r2SCAN meta-GGA gives an O atom (bonded to 1 Ga and 2 Zn; 3.93 Å from the defect) at interstitial H (charge -1; as H on metal; nearest metals Zn at 1.7 Å, Zn at 1.7 Å, Ga at 2.8 Å, Zn at 3.4 Å and Ga at 3.5 Å) in amorphous InGaZnO4 (remark: not checked against measurements; a learned potential made the glass; usually not the lowest form at this charge; includes a lasting rearrangement of the glass; without the cell's charged background, about 0.2 eV higher per unit of positive charge; with the core hole its sign may differ) an initial-state O 1s binding-energy shift (relative to its element's mean in the defect-free film) of -0.71 eV and an initial-state O 1s binding-energy shift (relative to the same atom without the defect) of -0.02 eV.